Ta7NbN4 (space group P3m1), neutral Ta vacancy (site 5 of 7), 48-atom cell, from the pure elements | DFT-PBEsol | defect formation energy: 2.8 eV
Co$_2$Ge$_2$NbV (space group Pm), neutral vanadium antisite on the niobium site (site 4 of 4), 48 atoms per supercell, pure elements as reference | DFT-PBEsol | defect formation energy: 0.5 eV
Al$_3$V$_2$ (space group C2/m), $\mathrm{Vac_{V}}^{0}$, in the vanadium-rich limit, using a cell of 30 atoms | PET-OMat-S (machine-learned potential) | defect formation energy: 2.0 eV
FePtSb$_2$Zr$_2$ (space group I-42d), $\mathrm{Fe_{i}}^{0}$, 24 atoms per supercell, pure elements as reference | SCAN (remark: doubtful: it includes the strain energy of another functional's geometry) | defect formation energy: 1.7 eV
Ba$_3$O$_4$Pt (space group I4/mmm), $\mathrm{V_{Ba}}^{0}$ (4-fold site), 32 atoms per supercell, pure elements as reference | DFT-PBEsol (remark: doubtful: two programs disagree under PBEsol) | defect formation energy: 3.7 eV
CuGa$_2$Sc$_2$ (space group C2/m), $\mathrm{V_{Cu}}^{0}$, 30 atoms per supercell, pure elements as reference | DFT (LDA) (remark: doubtful: it includes the strain energy of another functional's geometry) | defect formation energy: 1.6 eV
MgS$_2$Te$_2$Zn$_3$ (space group Pm), $\mathrm{V_{Zn}}^{0}$ (site 2 of 3), 32 atoms per supercell, pure elements as reference | PET-MAD-S 1.6 (machine-learned potential) | defect formation energy: 2.5 eV
Mg$_4$NbPd$_5$ (space group P4/mmm), $\mathrm{V_{Nb}}^{0}$, 40 atoms per supercell, pure elements as reference | DFT-PBEsol | defect formation energy: 2.2 eV
AsGa$_3$P$_2$ (space group Cc), $\mathrm{As_{Ga}}^{0}$ (site 2 of 3), 36 atoms per supercell, pure elements as reference | r2SCAN+D3(BJ) | defect formation energy: 2.8 eV
Sr2RhNi3Sb4 (space group P-4m2), neutral Ni vacancy (5-fold site), 30-atom cell, from the pure elements | BEEF-vdW (remark: doubtful: it includes the strain energy of another functional's geometry) | defect formation energy: 0.5 eV
Au$_2$Ga$_2$Sb (space group P6$_3$/mmc), $\mathrm{V_{Sb}}^{0}$, 30 atoms per supercell, pure elements as reference | r2SCAN+SOC | defect formation energy: 0.5 eV
CuK$_2$P (space group Cmcm), $\mathrm{V_{K}}^{0}$, 32 atoms per supercell, pure elements as reference | DFT (LDA) (remark: doubtful: it includes the strain energy of another functional's geometry) | defect formation energy: 1.5 eV
NiSi$_4$Ti (space group C2/m), $\mathrm{Ti_{Ni}}^{0}$, 36 atoms per supercell, pure elements as reference | DFT-PBEsol | defect formation energy: 2.2 eV
In$_{12}$ScSr$_3$ (space group P4/mmm), $\mathrm{Sc_{Sr}}^{0}$ (site 2 of 2), 32 atoms per supercell, pure elements as reference | DFT (LDA) (remark: doubtful: it includes the strain energy of another functional's geometry) | defect formation energy: 0.6 eV
I$_6$NbV (space group P-31m), $\mathrm{I_{i}}^{0}$, 24 atoms per supercell, pure elements as reference | MACE-MPA-0 (machine-learned potential) (remark: doubtful: it includes the strain energy of another functional's geometry) | defect formation energy: 2.4 eV
Hf$_4$Se$_9$SnTe (space group Cm), $\mathrm{V_{Hf}}^{0}$ (site 3 of 4), 30 atoms per supercell, pure elements as reference | r2SCAN+rVV10 (remark: doubtful: it includes the strain energy of another functional's geometry) | defect formation energy: 6.6 eV